{"formula": "a Si vacancy near the interface of SiO2 on relaxed Si0.5Ge0.5(001)", "case": "1.8 Å into the Si0.5Ge0.5 from interface 2, at a site bonded to 1 Ge + 1 O + 2 Si", "xc": "HSE06", "remark": "one site in one model; the defect moves or rebonds away from this site; this method missed its lab check", "isotropic 73Ge hyperfine parameter at the most spin-polarized atom in charge state +1 [MHz]": -140.1}